With PBEsol, we obtain for the point defect Tl_In in InSnBi (F-43m) (substitution level 1/8) a density of states within about 0.4 eV of the Fermi level of 0.423 states/eV per atom.
Calculations on ScAgZn2 (Fm-3m) with PBEsol yield a density of states within about 0.4 eV of the Fermi level of 0.370 states/eV per atom.
Calculations on Co5Se8 (F-43m) with PBEsol yield a bulk modulus of 73 GPa.
Calculations on the point defect Si_C in Nb4AlSnC2 (P-6m2) (substitution level 1/8) with r2SCAN yield a lattice constant a of 3.226 Å, a lattice constant c of 13.88 Å, a mean distance from the doped site to its 6 nearest neighbours of 2.377 Å and a change in volume per atom of 2.808 %.